Calculated properties

Q: What does r2SCAN+rVV10//rev-vdW-DF2 give for the CH2N(CH2)CH2/Pt(111) adsorption system (remark: the same calculation in rev-vdW-DF2 missed its lab check)?
A: The E_form (ref. CH4(g), NH3(g), H2(g)) is 2.08 eV.

Q: What does PBEsol ΔSCF on HSE06 geometries give for an O atom (bonded to 1 H at 0.99 Å, 1 Zn at 1.97 Å and 1 In at 2.16 Å; bonded to the added H; 6.3 Å into the amorphous InGaZn4O7 from the interface) at N on O's site with added H (charge +3; spin moment 1 μB; 5.8 Å into the amorphous InGaZn4O7 from the interface) in a stack of amorphous Al2O3 on an amorphous InGaZn4O7 substrate (remark: atoms' shifts narrowly missed their lab check; one small model of the interface; the mean of any spin-split line; includes a wider rearrangement of the stack; atoms move off their sites)?
A: The O 1s chemical shift from the average binding energy in the bulk-like region of the amorphous InGaZn4O7 in the absence of the defect is 1.57 eV.

Task: estimate the rev-vdW-DF2 result for SiH2Cl2 adsorbate on RuSi(110) in the CsCl structure, terminated by both Ru and Si, carrying 12.3 preadsorbed O per nm² (slab cell with a surface area of 0.97 nm²) (remark: this method missed its lab check on clean surfaces; the surface itself rearranges; it may split as it lands; the layer has a lower arrangement that the search missed; the search may have missed a lower arrangement of the layer; may include a further rebuilding of the surface).
Answer: E_ads (negative if bound) -0.41 eV

Q: What does HSE06 give for an N atom (bonded to 1 Al at 1.87 Å and 3 Ga at 1.93 to 1.99 Å; 3.3 Å from the defect's centre; 1.1 Å into the Al0.25Ga0.75N from the interface at the Ga face (0001) of GaN) at an N vacancy (charge -1; 1.6 Å into the GaN from the interface at the Ga face (0001) of GaN) in a stack of Al0.25Ga0.75N grown pseudomorphically on GaN(0001) (remark: one small model of the interface; the alloy is an ordered stand-in)?
A: The nitrogen partial atomic charge (IAO scheme, ground state) is -0.91 e.

Task: estimate the ωB97M-V/SMD//B3LYP-D4 result for the aqueous cleavage of the Si-C bond of Si(OH)2-CH2 in the ring Si(OH)2CH2(SiH2CH2) (a cluster model of SiC or SiCO) by acid hydrolysis with H3O⁺ (3 further explicit waters, etchant at 1 mol/L, direct path with no adduct) (remark: this method missed its lab check; probably too high, as the hydronium must stay beside the bond).
Answer: ΔG_RC relative to isolated reactants (T = 25 °C) 35.2 kJ/mol, Gibbs energy of the transition state relative to the separated reactants (Si-O forming, Si-C breaking and H transfer, 25 °C) 115.4 kJ/mol and G_rel of the product complex (25 °C, reference: infinitely separated reactants) -128.7 kJ/mol

Task: estimate the optB88-vdW on rev-vdW-DF2 geometries result for an ordered monolayer of the phosphonic acid C18H39O3P (R-PO(OH)2 → RPO3H* + ½ H2, R = octadecyl) on bare (100) surface of ZrN (3.18 molecules/nm², 1 per cell) (remark: this kind of calculation missed its lab check; such changes were mostly too negative; noisy by about 0.05 eV).
Answer: work-function modification Δϕ due to the coating 0.19 eV

Q: What does r²SCAN give for the AlFe (111) surface (Pm-3m) (16.4 Å slab, relaxed (1×1) cell, cleaved between planes 0.82 Å apart, Fe- and Al-terminated faces, Al atom 1.62 Å below the topmost atom of the Al-terminated face) (remark: a lower, probably false magnetic state was set aside)?
A: The z − z_bulk (z along the outward surface normal) is -0.02 Å, the in-plane displacement from the bulk position is 0.00 Å, the Bader effective charge Q is 1.83 e and the shortest Al-Fe interatomic distance is 2.439 Å.

Q: What does RPBE//r2SCAN+rVV10 give for the reaction Si3H8(g) → Si2H5* + SiH3* (dissociative adsorption) at two top atoms that face each other across a trough (bare Si and bare Si) on otherwise H-covered Si(110) (1.25 nm² cell) (remark: r2SCAN+rVV10 missed its lab check on barriers)?
A: The transition-state energy relative to the adsorbed state is 0.45 eV, the E_TS relative to separated reactants is 0.83 eV, the reverse activation energy is 2.31 eV and the maximum uphill energy along the reaction pathway, from any state to any later one is 0.83 eV.